Calculations on one added water molecule (whole or as two hydroxyls) in amorphous In-Ga oxide (In:Ga = 2:1) (at a site beside a void where it rests at charge 0 as two hydroxyls, with O bonded to Ga at 2.05 Å, In at 2.15 Å, In at 2.35 Å, and O bonded to Ga at 2.10 Å, In at 2.13 Å, In at 2.23 Å, Fermi level at the conduction band minimum, against water vapour) with DD-PBE0 (remark: a learned potential made the glass; not checked against measurements, and a related check on crystals missed; without dispersion; one site in one model) yield an energy of formation for charge state 0 of -0.38 eV.
Calculations on the aqueous oxidation of the Si-Si bond of SiF3-Si(SiH3)(GeH3)2 (a cluster model of SiGe) by H2O2 (3 further explicit waters, etchant at 1 mol/L, multistep oxidation) with ωB97M-V/C-PCM//B3LYP-D4 (remark: this method missed its lab check) yield a ΔG(separated reactants → reactant complex) at 25 °C of 31.0 kJ/mol, a ΔG_TS1 referenced to the separate reactants (Si–O bond making and H transfer, T = 25 °C) of 39.0 kJ/mol, a Gibbs free energy of the intermediate (adduct) relative to the separated reactants at 25 °C of 46.3 kJ/mol, a Gibbs energy of the second transition state relative to the separated reactants (2 Si-O bonds form, Si-Si breaks, O-O breaks and H transfer, 25 °C) of 76.3 kJ/mol and a relative Gibbs energy of the post-reaction complex (25 °C, separated reactants as zero) of -478.0 kJ/mol.
Calculations on CH2CH2I adsorbed on Ir(111) precovered with 1.9 hfac per nm² (1.61 nm² cell, hfac: hexafluoroacetylacetonate) with optB88-vdW//rev-vdW-DF2 (remark: the same calculation in rev-vdW-DF2 missed its lab check on clean surfaces; the clean surface's cell may differ in width) yield an adsorption energy difference from the bare surface (positive if weaker) of 0.01 eV.
Calculations on a surface O atom (bonded to 3 La, and to B of the adsorbate; 0.8 Å below the adsorbate-free surface's top heavy atom) beside reacted B2H6 (rearranged) on hydroxylated hexagonal La2O3(0001), with 10.0 OH per nm² (coverage 0.83 per nm²) with r²SCAN+rVV10 (remark: one of several forms of this termination; the surface is metastable, as it has a lower form; other products may be lower) yield a shortest O–La bond of 2.46 Å, a longest O-La bond distance of 2.66 Å and a length of the O-B bond to the adsorbed species of 1.40 Å.
With DFT (r2SCAN), we obtain for trinickel silicide [Pm-3m, No. 221] an E_f of -0.4 eV per atom. As measured, Ni3Si (Pm-3m) has a formation enthalpy of -149 kJ/mol (298 K).
With HISS + one-dimensional multiphonon theory with HSE06 coupling, we obtain for Na on Ga's site in zinc-blende GaAs [F-43m] (net spin 1 μB at charge -1 and 0 μB at charge -2) (remark: from an extrapolated curve; such values missed their lab check badly, and real capture can be far faster) a direct nonradiative multiphonon hole capture cross section at T = 300 K, initial charge state -2 of 7.5e-15 cm².
Calculations on the gas-phase dissociative ionization e⁻ + Cu(MeCp)2 → Cu(MeCp) + MeCp⁺ + 2 e⁻ with r²SCAN-D4//ωB97X-D3(BJ) (remark: not checked against measurements; a ground state's spin is unsure) yield a thermochemical threshold Eth(0 K) of 10.43 eV.
With r²SCAN on HSE06 geometries, we obtain for a complex of B incorporated on the Si sublattice and Al incorporated on the Si sublattice in disilicon dinitride oxide [Cmc21, No. 36] (charge +1, spin 3/2, about C1 symmetry, nucleus: B with 1 O at 1.43 Å and 3 N at 1.54 to 1.66 Å, part of the defect, 1.59 Å from the atom with the most spin) a spin-up minus spin-down electron count in the atom's Voronoi cell of -0.028 electrons.